Computed values

Calculations on the zinc tin tantalum oxide ZnSnTa2O8 in No. 3 with r2SCAN yield a ρ_calc of 8.15 g/cm³, an energy above the lowest-energy combination of other phases of -2 meV/atom and an E_coh of 6.18 eV atom⁻¹.
With r2SCAN+rVV10, we obtain for Y2Os2I in R-3m a ρ_calc of 8.75 g/cm³, an E_coh of 6.08 eV atom⁻¹ and an electronic density of states at the Fermi level N(EF) of 0.586 per eV per atom.
With r2SCAN, we obtain for ZrLuCN in No. 123 a ρ_calc of 9.24 g/cm³, an energy above the lowest-energy combination of other phases of 51 meV/atom, an E_coh of 7.09 eV atom⁻¹ and an electronic density of states at the Fermi level N(EF) of 0.07 per eV per atom.
Calculations on the strontium lanthanum aluminum oxide Sr2LaAlO5 in No. 46 with r2SCAN yield a ρ_calc of 5.39 g/cm³, an energy above the lowest-energy combination of other phases of 17 meV/atom and an E_coh of 6.14 eV atom⁻¹.
With r2SCAN+rVV10, we obtain for η-Ti3N2 a ρ_calc of 5.15 g/cm³, an energy above the lowest-energy combination of other phases of 9 meV/atom, an E_coh of 6.60 eV atom⁻¹ and an electronic density of states at the Fermi level N(EF) of 0.34 per eV per atom.
Calculations on PaRh2Cu intermetallic in No. 123 with PBEsol yield a ρ_calc of 13.21 g/cm³ and an electronic density of states at the Fermi level N(EF) of 0.32 per eV per atom.
Calculations on the potassium magnesium tin iodide K2MgSnI6 in No. 149 with r2SCAN+rVV10 yield a ρ_calc of 3.97 g/cm³, an energy above the lowest-energy combination of other phases of 53 meV/atom and an E_coh of 2.74 eV atom⁻¹.
Calculations on LiBF4 in No. 63 with r2SCAN yield a ρ_calc of 2.53 g/cm³, an energy above the lowest-energy combination of other phases of 8 meV/atom and an E_coh of 5.05 eV atom⁻¹. Measurements on LiBF4 (P3121) find a density of 1.967 g/cm³.
With r2SCAN, we obtain for Ti2O3(OH)2·2H2O in No. 2 a ρ_calc of 2.66 g/cm³, an energy above the lowest-energy combination of other phases of 46 meV/atom and an E_coh of 4.80 eV atom⁻¹.
With PBEsol, we obtain for Mg2Ru2Al in I4/mmm a ρ_calc of 5.92 g/cm³ and an electronic density of states at the Fermi level N(EF) of 1.10 per eV per atom.
With r2SCAN+rVV10, we obtain for RbOCN in Cm a ρ_calc of 2.97 g/cm³ and an E_coh of 5.14 eV atom⁻¹.
With r2SCAN, we obtain for the lithium nickel germanide Li2NiGe2 in No. 141 a ρ_calc of 5.08 g/cm³, an energy above the lowest-energy combination of other phases of 20 meV/atom, an E_coh of 3.44 eV atom⁻¹ and an electronic density of states at the Fermi level N(EF) of 0.37 per eV per atom.
Calculations on the gadolinium iridium silicide GdIr2Si2 in No. 129 with r2SCAN yield a ρ_calc of 11.87 g/cm³, an energy above the lowest-energy combination of other phases of 33 meV/atom, an E_coh of 6.64 eV atom⁻¹ and an electronic density of states at the Fermi level N(EF) of 0.41 per eV per atom.
With r2SCAN, we obtain for BeSeO4 in I-4 a ρ_calc of 3.27 g/cm³, an energy above the lowest-energy combination of other phases of -63 meV/atom and an E_coh of 4.38 eV atom⁻¹.
With r2SCAN, we obtain for LiAu4 in I4/m a ρ_calc of 15.76 g/cm³, an energy above the lowest-energy combination of other phases of 17 meV/atom, an E_coh of 3.33 eV atom⁻¹ and an electronic density of states at the Fermi level N(EF) of 0.24 per eV per atom.
With r2SCAN, we obtain for NiZrS2 in P3m1 a ρ_calc of 5.23 g/cm³, an energy above the lowest-energy combination of other phases of -6 meV/atom, an E_coh of 5.44 eV atom⁻¹ and an electronic density of states at the Fermi level N(EF) of 0.03 per eV per atom.
With r2SCAN+rVV10, we obtain for SiSe2 in P21/c a ρ_calc of 3.87 g/cm³, an energy above the lowest-energy combination of other phases of -504 meV/atom and an E_coh of 3.91 eV atom⁻¹. Experimentally, SiSe2 (Ibam) has a density of 3.65 g/cm³. Experimentally, SiSe2 (phase not stated) has a cohesive energy of 3.61 eV per atom (heats of formation).
With vdW-DF-cx, we obtain for MoTeSe in No. 187 a ρ_calc of 7.53 g/cm³ and an energy above the lowest-energy combination of other phases of 27 meV/atom.
With r2SCAN+rVV10, we obtain for the cesium cadmium bromide Cs3CdBr5 in No. 140 a ρ_calc of 4.31 g/cm³, an energy above the lowest-energy combination of other phases of 12 meV/atom and an E_coh of 2.97 eV atom⁻¹.
With r2SCAN, we obtain for the cesium rubidium bismuth oxide CsRb2BiO4 in No. 31 a ρ_calc of 4.93 g/cm³, an energy above the lowest-energy combination of other phases of 24 meV/atom and an E_coh of 3.35 eV atom⁻¹.
Calculations on the potassium tin antimonide KSn2Sb2 in No. 166 with r2SCAN+rVV10 yield a ρ_calc of 5.21 g/cm³, an energy above the lowest-energy combination of other phases of 23 meV/atom, an E_coh of 2.95 eV atom⁻¹ and an electronic density of states at the Fermi level N(EF) of 0.44 per eV per atom.
Calculations on the potassium tantalum bromide K2Ta3Br9 in No. 12 with r2SCAN+rVV10 yield a ρ_calc of 5.53 g/cm³, an energy above the lowest-energy combination of other phases of -13 meV/atom and an E_coh of 4.18 eV atom⁻¹.
With r2SCAN+rVV10, we obtain for the rubidium gallium fluoride RbGaF4 in No. 63 a ρ_calc of 4.12 g/cm³, an energy above the lowest-energy combination of other phases of 23 meV/atom and an E_coh of 4.28 eV atom⁻¹.
With PBEsol, we obtain for MgPd5In3Si in R3m a ρ_calc of 9.54 g/cm³ and an electronic density of states at the Fermi level N(EF) of 0.32 per eV per atom.
With PBEsol, we obtain for Y2PtZn intermetallic in No. 225 a ρ_calc of 8.64 g/cm³ and an electronic density of states at the Fermi level N(EF) of 0.44 per eV per atom.
With r2SCAN, we obtain for Ti2Ni2InSb in P-4m2 a ρ_calc of 7.25 g/cm³, an energy above the lowest-energy combination of other phases of -38 meV/atom and an E_coh of 4.48 eV atom⁻¹.
Calculations on ZrCl in R-3m with optB86b-vdW yield a ρ_calc of 4.69 g/cm³, an energy above the lowest-energy combination of other phases of -32 meV/atom and an electronic density of states at the Fermi level N(EF) of 0.27 per eV per atom.
Calculations on Sn2BaBrF5 in No. 99 with r2SCAN yield a ρ_calc of 5.50 g/cm³, an energy above the lowest-energy combination of other phases of 21 meV/atom and an E_coh of 4.35 eV atom⁻¹.
With optB86b-vdW, we obtain for NbTa3C2S4 in No. 156 a ρ_calc of 8.21 g/cm³, an energy above the lowest-energy combination of other phases of 1 meV/atom and an electronic density of states at the Fermi level N(EF) of 0.28 per eV per atom.
Calculations on the thallium nickel sulfide TlNi2S3 in No. 166 with r2SCAN+rVV10 yield a ρ_calc of 6.13 g/cm³, an energy above the lowest-energy combination of other phases of -5 meV/atom and an E_coh of 4.06 eV atom⁻¹.
Calculations on the calcium oxide CaO2 in No. 205 with r2SCAN+rVV10 yield a ρ_calc of 3.05 g/cm³, an energy above the lowest-energy combination of other phases of 69 meV/atom and an E_coh of 4.79 eV atom⁻¹. In the lab, CaO2 (I4/mmm) shows a density of 3.23 g/cm³.
With r2SCAN, we obtain for Heusler GaVFe2 a ρ_calc of 7.93 g/cm³, an energy above the lowest-energy combination of other phases of 16 meV/atom, an E_coh of 4.37 eV atom⁻¹ and an electronic density of states at the Fermi level N(EF) of 0.35 per eV per atom.